DFT results

compound  symmetry  method  result
CuNi9O10  P-1  r²SCAN+U  mean on site force constant (Cu) 178 N/m; mean on site force constant (Ni) 203 N/m; mean on site force constant (O) 167 N/m
NaScSi2O6  #15  r2SCAN  mean on site force constant (Na) 52 N/m; mean on site force constant (Sc) 293 N/m; mean on site force constant (Si) 728 N/m; mean on site force constant (O) 325 N/m
MgCr5S8  #119  r2SCAN  mean on site force constant (Mg) 116 N/m; mean on site force constant (Cr) 175 N/m; mean on site force constant (S) 147 N/m
AgGeO(AsO4)  C2/c  r2SCAN  mean on site force constant (Ag) 85 N/m; mean on site force constant (Ge) 368 N/m; mean on site force constant (As) 728 N/m; mean on site force constant (O) 259 N/m